r2SCAN+SOC predicts that LaYRh2 in Pm has a volume of 22.3 Å³ per atom.